Computed values

With Boltzmann equation in r2SCAN+rVV10, we obtain for AgIn₃Sb₂Te₂ in P4̄m2 a share of the lattice thermal conductivity that is tunnelling between modes in r2SCAN with dispersion forces at 300 K of 2.98 % and a mean width of the phonons, as a share of their frequency, in r2SCAN with dispersion forces at 300 K of 2.7 %.

With Boltzmann equation in r2SCAN+rVV10, we obtain for Cs₂Cu₂ZrS₄ in C222 a share of the lattice thermal conductivity that is tunnelling between modes in r2SCAN with dispersion forces at 300 K of 8.20 %, a ratio of the best direction's lattice thermal conductivity to the worst's at 300 K by the Boltzmann equation in r2SCAN of 1.46, a lattice thermal conductivity in its worst direction at 300 K by the Boltzmann equation in r2SCAN of 1.10 W/(m K), a mean width of the phonons, as a share of their frequency, in r2SCAN with dispersion forces at 300 K of 4.4 % and a mean lattice thermal conductivity at 300 K by the Boltzmann equation in r2SCAN of 1.43 W/(m K).

With Boltzmann equation in r2SCAN+rVV10, we obtain for kesterite-type Ag₂ZnGeS₄ a share of the lattice thermal conductivity that is tunnelling between modes in r2SCAN with dispersion forces at 300 K of 19 %, a ratio of the best direction's lattice thermal conductivity to the worst's at 300 K by the Boltzmann equation in r2SCAN of 1.30, a lattice thermal conductivity in its worst direction at 300 K by the Boltzmann equation in r2SCAN of 0.57 W/(m K), a mean width of the phonons, as a share of their frequency, in r2SCAN with dispersion forces at 300 K of 4.4 % and a mean lattice thermal conductivity at 300 K by the Boltzmann equation in r2SCAN of 0.69 W/(m K).

With Boltzmann equation in r2SCAN+rVV10, we obtain for Ba₃ThTe₇ in Imm2 a share of the lattice thermal conductivity that is tunnelling between modes in r2SCAN with dispersion forces at 300 K of 17.73 %, a ratio of the best direction's lattice thermal conductivity to the worst's at 300 K by the Boltzmann equation in r2SCAN of 1.39, a lattice thermal conductivity in its worst direction at 300 K by the Boltzmann equation in r2SCAN of 0.58 W/(m K), a mean width of the phonons, as a share of their frequency, in r2SCAN with dispersion forces at 300 K of 3.3 % and a mean lattice thermal conductivity at 300 K by the Boltzmann equation in r2SCAN of 0.68 W/(m K).

With Boltzmann equation in r2SCAN+rVV10, we obtain for BaCu₂GeS₄ in P3₁21 a share of the lattice thermal conductivity that is tunnelling between modes in r2SCAN with dispersion forces at 300 K of 8.97 %, a ratio of the best direction's lattice thermal conductivity to the worst's at 300 K by the Boltzmann equation in r2SCAN of 1.02, a lattice thermal conductivity in its worst direction at 300 K by the Boltzmann equation in r2SCAN of 2.13 W/(m K), a mean width of the phonons, as a share of their frequency, in r2SCAN with dispersion forces at 300 K of 3.9 % and a mean lattice thermal conductivity at 300 K by the Boltzmann equation in r2SCAN of 2.17 W/(m K).

Calculations on TlGe₃SbTe₅ in R3m with Boltzmann equation in r2SCAN+rVV10 yield a share of the lattice thermal conductivity that is tunnelling between modes in r2SCAN with dispersion forces at 300 K of 28.8 %, a ratio of the best direction's lattice thermal conductivity to the worst's at 300 K by the Boltzmann equation in r2SCAN of 2.00, a lattice thermal conductivity in its worst direction at 300 K by the Boltzmann equation in r2SCAN of 0.53 W/(m K), a mean width of the phonons, as a share of their frequency, in r2SCAN with dispersion forces at 300 K of 3.8 % and a mean lattice thermal conductivity at 300 K by the Boltzmann equation in r2SCAN of 0.88 W/(m K).